We ran r²SCAN+D3(BJ) on a neutral O vacancy (site 2 of 4) in Ba2Ru3O10 in P-1 (30-atom cell, from the pure elements) and found that its formation energy is 1.0 eV. We ran OFR2 on a neutral Va_O center in Fr5PtPoO2 in P4/mmm, no. 123 (36-atom cell, from the pure elements) (remark: doubtful: it includes the strain energy of another functional's geometry) and found that its formation energy is 3.4 eV. When a neutral Va_P center in magnesium beryllium phosphide (MgBe2P2) in P-3m1, no. 164 (45-atom cell, from the pure elements) is calculated with SCAN, the formation energy is 4.2 eV. We ran GGA-PBEsol on a neutral Va_Rh center in Y-Rh-Pt compound Y2RhPt5 in Pbam, no. 55 (32-atom cell, from the pure elements) and found that its formation energy is 0.9 eV. We ran rVV10 on a neutral Sr vacancy in Sr2Pd4Ga3Al in P-4m2 (40-atom cell, from the pure elements) (remark: doubtful: it includes the strain energy of another functional's geometry) and found that its formation energy is 2.7 eV. We ran r²SCAN+D3(BJ) on a neutral In vacancy (site 1 of 4) in ScIn4GaN6 in Cm (36-atom cell, from the pure elements) (remark: doubtful: it includes the strain energy of another functional's geometry) and found that its formation energy is 6.6 eV. When a neutral Al-on-Ga antisite in Sr5Ga2Al3Sn in P-6m2 (33-atom cell, from the pure elements) is calculated with r²SCAN+SOC (remark: doubtful: it includes the strain energy of another functional's geometry), the formation energy is 0.6 eV. We ran PET-OMat-S (machine-learned potential) on a neutral Va_Co center in Zr-Co-Zn compound Zr2CoZn in P4/mmm, no. 123 (32-atom cell, from the pure elements) and found that its formation energy is 1.4 eV. When a neutral Va_O center (3-fold site) in strontium carbonate (SrCO3) in Imm2, no. 44 (30-atom cell, from the pure elements) is calculated with N12 (remark: doubtful: it includes the strain energy of another functional's geometry), the formation energy is 4.8 eV. When a neutral Va_S center in a sheet of ordered GaTe0.5S0.5 (48-atom cell, from the pure elements) is calculated with r²SCAN+SOC (remark: doubtful: it includes the strain energy of another functional's geometry), the formation energy is 3.7 eV. When a neutral F vacancy (site 2 of 2) in AgVF6 in P42/mcm (32-atom cell, from the pure elements) is calculated with HSE (remark: doubtful: it includes the strain energy of another functional's geometry), the formation energy is 1.8 eV. When a neutral Te_Se center (site 1 of 3) in Pt3SSe3Te2 in Cm, no. 8 (27-atom cell, from the pure elements) is calculated with PET-MAD-S 1.6 (machine-learned potential) (remark: doubtful: it includes the strain energy of another functional's geometry), the formation energy is 0.3 eV. We ran optB88-vdW on a neutral vanadium-on-Ta antisite in tantalum vanadium oxide (TaVO5) in Pmc21, no. 26 (28-atom cell, from the pure elements) (remark: doubtful: it includes the strain energy of another functional's geometry) and found that its formation energy is 1.7 eV. We ran r²SCAN on a neutral Va_Ce center in double perovskite Sr2CeIrO6 (40-atom cell, from the pure elements) (remark: doubtful: it includes the strain energy of another functional's geometry) and found that its formation energy is 8.6 eV. When a neutral Co vacancy in CoAl5 in I4/mcm (24-atom cell, Al-rich) is calculated with r²SCAN+rVV10, the formation energy is 1.4 eV. We ran GGA-PBEsol on a neutral Nb_Cu center in Nb-Rh-Cu compound NbRh2Cu in P4/mmm, no. 123 (32-atom cell, from the pure elements) and found that its formation energy is 0.7 eV. When a neutral Mo_W center in ordered W0.5Mo0.5AsBr in P3m1, no. 156 (24-atom cell, from the pure elements) is calculated with MACE-MPA-0+D3(BJ) (machine-learned potential), the formation energy is -0.6 eV. We ran GGA-PBEsol on a neutral Zr-on-Cr antisite in C15 ZrCr2 in Fd-3m (24-atom cell, Cr-rich) and found that its formation energy is 1.4 eV. When a neutral Va_Rb center (site 2 of 2) in ordered Rb0.8K0.2H in R-3m, no. 166 (40-atom cell, from the pure elements) is calculated with HSE (remark: doubtful: it includes the strain energy of another functional's geometry), the formation energy is 3.5 eV. When a neutral Va_Ag center in calcium silver rhodium hydride (CaAgRhH6) in F-43m, no. 216 (72-atom cell, from the pure elements) is calculated with r²SCAN, the formation energy is 2.0 eV. We ran PET-OMAD-S (machine-learned potential) on a neutral Va_Te center in scandium gallium telluride (Sc5GaTe4) in I4/m, no. 87 (30-atom cell, from the pure elements) and found that its formation energy is 3.8 eV. We ran r²SCAN on a neutral Va_O center in LaYCu2O2Te2 in P4mm, no. 99 (32-atom cell, from the pure elements) and found that its formation energy is 6.6 eV. When a neutral B vacancy (site 3 of 6) in B3N2As in P3m1 (48-atom cell, from the pure elements) is calculated with r²SCAN, the formation energy is -3.2 eV. We ran r²SCAN+SOC on a neutral Pd_Hf center in Hf-Pd-In compound HfPd6In in P4/mmm, no. 123 (32-atom cell, from the pure elements) and found that its formation energy is 4.1 eV.